According to DFT-r2SCAN, Pd9ZrCa2 (P4/mmm, #123) has an absorption of a small sphere in water (400 to 700 nm) of 13 μm²/μm³ and an absorption of a small sphere in water (700 to 1350 nm) of 5.3 μm²/μm³.
According to DFT-r2SCAN, TaSb2 (I4/mcm, #140) has an absorption of a small sphere in water (400 to 700 nm) of 9.8 μm²/μm³ and an absorption of a small sphere in water (700 to 1350 nm) of 5.6 μm²/μm³.
According to DFT-r2SCAN, Ag2CuSnS4 (I-4) has an absorption of a small sphere in water (400 to 700 nm) of 7.3 μm²/μm³ and an absorption of a small sphere in water (700 to 1350 nm) of 15 μm²/μm³.
At the DFT-r2SCAN level, Zn5Sc3 (I4/mmm, #139) shows an absorption of a small sphere in water (400 to 700 nm) of 15 μm²/μm³ and an absorption of a small sphere in water (700 to 1350 nm) of 6.2 μm²/μm³.
At the DFT-r2SCAN level, Zn3Cu3Pt2 (Pmmm, #47) shows an absorption of a small sphere in water (400 to 700 nm) of 22 μm²/μm³ and an absorption of a small sphere in water (700 to 1350 nm) of 3.5 μm²/μm³.
At the DFT-r2SCAN level, Al2AgMgSr (Imm2, #44) shows an absorption of a small sphere in water (400 to 700 nm) of 18 μm²/μm³ and an absorption of a small sphere in water (700 to 1350 nm) of 6.2 μm²/μm³.
At the DFT-r2SCAN level, Zn4Pd4La3 (C2/m, #12) shows an absorption of a small sphere in water (400 to 700 nm) of 24 μm²/μm³ and an absorption of a small sphere in water (700 to 1350 nm) of 4.9 μm²/μm³.
At the DFT-r2SCAN level, BiPd4Sr2Sb3 (P-4m2, #115) shows an absorption of a small sphere in water (400 to 700 nm) of 30 μm²/μm³ and an absorption of a small sphere in water (700 to 1350 nm) of 5.9 μm²/μm³.
At the DFT-r2SCAN level, CaRhGa (Pnma) shows an absorption of a small sphere in water (400 to 700 nm) of 21 μm²/μm³ and an absorption of a small sphere in water (700 to 1350 nm) of 5.8 μm²/μm³.
According to DFT-r2SCAN, GaZnYLa (F-43m, #216) has an absorption of a small sphere in water (400 to 700 nm) of 14 μm²/μm³ and an absorption of a small sphere in water (700 to 1350 nm) of 4.0 μm²/μm³.
According to DFT-r2SCAN, Pd6Cu2Ag (P-6m2) has an absorption of a small sphere in water (400 to 700 nm) of 19 μm²/μm³ and an absorption of a small sphere in water (700 to 1350 nm) of 4.3 μm²/μm³.
At the DFT-r2SCAN level, Y6C2OSe3 (C2/m, #12) shows an absorption of a small sphere in water (400 to 700 nm) of 13 μm²/μm³ and an absorption of a small sphere in water (700 to 1350 nm) of 15 μm²/μm³.
According to DFT-r2SCAN, AuTa4C3 (P63/mmc, #194) has an absorption of a small sphere in water (400 to 700 nm) of 15 μm²/μm³ and an absorption of a small sphere in water (700 to 1350 nm) of 3.9 μm²/μm³.
At the DFT-r2SCAN level, Ag5PdMg4 (C2/m, #12) shows an absorption of a small sphere in water (400 to 700 nm) of 24 μm²/μm³ and an absorption of a small sphere in water (700 to 1350 nm) of 0.98 μm²/μm³.
According to DFT-r2SCAN, Ga3RhZr2 (Cm, #8) has an absorption of a small sphere in water (400 to 700 nm) of 13 μm²/μm³ and an absorption of a small sphere in water (700 to 1350 nm) of 5.5 μm²/μm³.
At the DFT-r2SCAN level, Zn4Zr3Y (R-3m, #166) shows an absorption of a small sphere in water (400 to 700 nm) of 15 μm²/μm³ and an absorption of a small sphere in water (700 to 1350 nm) of 4.7 μm²/μm³.